Ag dissolved interstitially in a-SiCN:H with 39% H, in the -1 charge state, mean over the most stable site of each cell
functional: r2SCAN
remark: this method missed its lab check; the glass is a bond-switching model
distance from Ag to its nearest neighbor: 1.75 Å